crystal & symmetry & case & theory & specific surface energy [J m-2] \\
\hline
OsWV2 & No. 225 & (3 1 1) slab & r2SCAN & 3.60 \\
TiS & P63/mmc & (20-21) surface & PBEsol & 1.48 \\
β-NbPd3 & Pmmn & (010) surface & r2SCAN & 1.83 \\
VSn7Zn8Ag16Te8S24 & No. 8 & (1 1 -2) slab & r²SCAN+rVV10 & 0.60 \\